bare α-Al2O3(0001), surface Al atom (bonded to 3 O, and to C and Zn of the adsorbate; 0.3 Å above the adsorbate-free surface's top heavy atom) beside intact adsorbed ZnEt2, coverage 0.73 per nm²; r2SCAN+rVV10 (remark: at best metastable, as a reacted form is lower); shortest Al-O bond distance 1.71 Å; largest bond length d(Al–O) 1.72 Å; length of the Al-C bond to the adsorbed species 2.31 Å; length of the Al-Zn bond to the adsorbed species 2.71 Å